At the r2SCAN level, monoclinic Sr3Zn3Ga8 (space group C2/m, No. 12) shows an interband ε2 (0.5 eV) of 94, an interband ε2 (0.75 eV) of 55, an interband ε2 (1 eV) of 42, an interband ε2 (1.25 eV) of 39, an interband ε2 (1.5 eV) of 34 and an interband ε2 (2 eV) of 21.
At the r2SCAN level, orthorhombic Hf3Rh5 (space group Pbam, No. 55) shows an interband ε2 (0.5 eV) of 45, an interband ε2 (0.75 eV) of 47, an interband ε2 (1 eV) of 42, an interband ε2 (1.25 eV) of 34, an interband ε2 (1.5 eV) of 29 and an interband ε2 (2 eV) of 25.
At the r2SCAN+U level, SrCu3Pd4O12 (space group Im-3) shows an interband ε2 (0.5 eV) of 1.1, an interband ε2 (0.75 eV) of 4.6, an interband ε2 (1 eV) of 8.1, an interband ε2 (1.25 eV) of 14, an interband ε2 (1.5 eV) of 12 and an interband ε2 (2 eV) of 12.
At the r2SCAN level, rhombohedral W6Mo (space group R-3, No. 148) shows an interband ε2 (0.5 eV) of 22, an interband ε2 (0.75 eV) of 28, an interband ε2 (1 eV) of 21, an interband ε2 (1.25 eV) of 17, an interband ε2 (1.5 eV) of 19 and an interband ε2 (2 eV) of 26.
At the r2SCAN level, orthorhombic Zr4IrC2 (space group Cmcm, No. 63) shows an interband ε2 (3 eV) of 12 and an interband ε2 (5 eV) of 11.
According to r2SCAN, trigonal Mg7Au2 (space group P-3m1, No. 164) has an interband ε2 (3 eV) of 6.1 and an interband ε2 (5 eV) of 1.8.
According to r2SCAN, orthorhombic Y2ZnGa3 (space group Imm2, No. 44) has an interband ε2 (3 eV) of 14 and an interband ε2 (5 eV) of 9.3.
At the r2SCAN level, orthorhombic La3ThN4 (space group Cmmm, No. 65) shows an interband ε2 (0.5 eV) of 2.0, an interband ε2 (0.75 eV) of 0.32, an interband ε2 (1 eV) of 0.13, an interband ε2 (1.25 eV) of 0.11, an interband ε2 (1.5 eV) of 0.14 and an interband ε2 (2 eV) of 1.9.
According to r2SCAN, monoclinic MoNiB (space group P21/m, No. 11) has an interband ε2 (0.5 eV) of 79, an interband ε2 (0.75 eV) of 52, an interband ε2 (1 eV) of 40, an interband ε2 (1.25 eV) of 35, an interband ε2 (1.5 eV) of 33 and an interband ε2 (2 eV) of 31.
At the r2SCAN level, CaLaZn2Ga2 (space group P-3m1) shows an interband ε2 (3 eV) of 9.6 and an interband ε2 (5 eV) of 8.5.
At the r2SCAN level, monoclinic ordered Sr0.5Ca0.5YS2 (space group P2/m, No. 10) shows an interband ε2 (0.5 eV) of 0.91, an interband ε2 (0.75 eV) of 0.58, an interband ε2 (1 eV) of 8.1, an interband ε2 (1.25 eV) of 4.1, an interband ε2 (1.5 eV) of 2.0 and an interband ε2 (2 eV) of 0.95.
At the r2SCAN level, orthorhombic Pd2RhGe (space group Fmmm, No. 69) shows an interband ε2 (0.5 eV) of 67, an interband ε2 (0.75 eV) of 40, an interband ε2 (1 eV) of 37, an interband ε2 (1.25 eV) of 36, an interband ε2 (1.5 eV) of 35 and an interband ε2 (2 eV) of 27.
According to r2SCAN, orthorhombic Ti6C4P (space group Cmcm, No. 63) has an interband ε2 (3 eV) of 17 and an interband ε2 (5 eV) of 11.
At the r2SCAN level, Sc2VAl3 (space group R-3m) shows an interband ε2 (3 eV) of 13 and an interband ε2 (5 eV) of 9.4.
According to r2SCAN, orthorhombic Ca3Au4Ge4 (space group Immm, No. 71) has an interband ε2 (3 eV) of 10 and an interband ε2 (5 eV) of 7.8.
At the r2SCAN+U level, BaSrCaFeO6 (space group F-43m) shows an interband ε2 (0.5 eV) of 4.2, an interband ε2 (0.75 eV) of 3.4, an interband ε2 (1 eV) of 1.1, an interband ε2 (1.25 eV) of 0.75, an interband ε2 (1.5 eV) of 0.21 and an interband ε2 (2 eV) of 0.04.
At the r2SCAN level, orthorhombic La2Cu2Au3 (space group Cmcm, No. 63) shows an interband ε2 (3 eV) of 9.5 and an interband ε2 (5 eV) of 6.8.
At the r2SCAN level, orthorhombic PdCuAg (space group Cmcm, No. 63) shows an interband ε2 (0.5 eV) of 48, an interband ε2 (0.75 eV) of 22, an interband ε2 (1 eV) of 18, an interband ε2 (1.25 eV) of 19, an interband ε2 (1.5 eV) of 17 and an interband ε2 (2 eV) of 14.
According to r2SCAN, cubic Ta2MnRu (space group Fm-3m, No. 225) has an interband ε2 (3 eV) of 32 and an interband ε2 (5 eV) of 16.
At the r2SCAN+rVV10 level, monoclinic Mg2In3Bi2 (space group C2/m, No. 12) shows an interband ε2 (3 eV) of 15 and an interband ε2 (5 eV) of 2.8.
According to r2SCAN, orthorhombic ScBC (space group Immm, No. 71) has an interband ε2 (3 eV) of 12 and an interband ε2 (5 eV) of 5.3.
At the r2SCAN level, hcp Na shows an interband ε2 (3 eV) of 0.07 and an interband ε2 (5 eV) of 0.04.
At the r2SCAN level, Sc2MgHfAs4 (space group P2/m) shows an interband ε2 (0.5 eV) of 19, an interband ε2 (0.75 eV) of 7.7, an interband ε2 (1 eV) of 2.6, an interband ε2 (1.25 eV) of 11, an interband ε2 (1.5 eV) of 15 and an interband ε2 (2 eV) of 16.
According to r2SCAN, orthorhombic V12Rh3Pt (space group Pmmm, No. 47) has an interband ε2 (0.5 eV) of 101, an interband ε2 (0.75 eV) of 86, an interband ε2 (1 eV) of 52, an interband ε2 (1.25 eV) of 54, an interband ε2 (1.5 eV) of 61 and an interband ε2 (2 eV) of 40.